According to PBEsol, tetragonal CoIr2 (110) (space group I4/mmm) (9.4 Å thick) has a N(E) within ~0.2 eV of EF of 1.337 states/eV per atom, a near-EF spin polarization of -14.76 % and a largest atomic spin magnetic moment of 1.229 Bohr magnetons.
According to r²SCAN, a Cu-on-Ni substitution (site 6 of 6) in trigonal Co5Ni6Pt3 (space group P3m1) (16.7% Cu substitution) has a N(E) within ~0.4 eV of EF of 0.919 states/eV per atom, a near-EF spin polarization of -67.92 %, a total magnetic moment per cell of 13.66 Bohr magnetons and a largest atomic spin magnetic moment of 2.010 Bohr magnetons.
At the PET-OMat-S+D3(BJ) (machine-learned potential) level, monoclinic ordered Bi2Mo0.5W0.5O6 (space group Cm) shows a mean atomic volume of 14.0 Å³ per atom.
At the vdW-DF-C09 level, tetragonal Au3Ni (space group P4/mmm) shows a N(E) within ~0.4 eV of EF of 0.946 states/eV per atom.
According to PBEsol, Hf substituting for Mn in Heusler Co2MnGa (space group Fm-3m) (12.5% Hf) has a N(E) within ~0.4 eV of EF of 0.637 states/eV per atom, a near-EF spin polarization of 59.93 %, a total magnetic moment per cell of 29.45 Bohr magnetons and a largest atomic spin magnetic moment of 2.745 Bohr magnetons.
At the PBEsol level, the neutral Mn vacancy in monoclinic Fe3Mn2Ni5 (space group P2/m) (supercell of 30 atoms) (remark: doubtful) shows an avg. 1NN radial relaxation around the defect (+ outward, − inward) of -0.024 angstrom and a greatest distance moved by any host atom of 0.154 angstrom.
At the SevenNet-l3i5 (machine-learned potential) level, orthorhombic Au2CuNiSn2 (space group Immm) shows a frequency of the lowest Γ-point optical mode (negative values denote imaginary frequencies) of 43.89 cm^-1.
According to HSE06, rhombohedral Cu5Mg (10-10) (space group R32) (6.5 Å thick) has a calculated band gap Eg of 0.00 eV.
According to PBEsol, Ru substituting for Hf (12-fold site) in Hf5Te4 (space group I4/m) (1 in 15) has a N(E) within ~0.4 eV of EF of 0.601 states/eV per atom.
At the HSE06 level, orthorhombic Ag7Al3 (110) (space group Pmm2) (9.4 Å thick) shows a calculated band gap Eg of 0.00 eV.
According to optB88-vdW, orthorhombic ordered Ba0.5Sr0.5ZnO2 (space group Amm2) has a calculated band gap Eg of 2.16 eV.
At the MVS level, monoclinic AuBaF6Fe (space group C2) shows a magnetic moment of 0.56 Bohr magnetons per atom.